Calculated properties

r²SCAN predicts that Ca2TiSe4 [C2/m] has an E_form of -1.71 eV/atom.
r²SCAN+rVV10 predicts that InTaS4 [P63/mmc] has an E_form of -0.69 eV/atom.
r²SCAN gives Mo4Ni3Si5 [Amm2] an E_form of -0.40 eV/atom.
r²SCAN+rVV10 gives LaBiO2 [R-3m] an E_form of -2.48 eV/atom.
r²SCAN predicts that ZrGe2N4 [R-3m] has an E_form of -0.61 eV/atom.
HSE06 predicts that Ge2SiO6 [I-42d] has an E_form of -2.09 eV/atom.
r²SCAN predicts that Ba3Fe2Sc2P2O5 [I4/mmm] has an E_form of -2.51 eV/atom.
r²SCAN+rVV10 predicts that LaZnSiSb [Cmm2] has an E_form of -0.68 eV/atom.
r²SCAN+rVV10 predicts that Zn3O2Te [Pm] has an E_form of -1.23 eV/atom.
r²SCAN gives Fe3B5 [P21/m] an E_form of -0.13 eV/atom.
r²SCAN+U+rVV10 predicts that CoTa2O7 [P-1] has an E_form of -2.45 eV/atom.
r²SCAN+U predicts that Cu3Be2O5 [Pmmm] has an E_form of -1.68 eV/atom.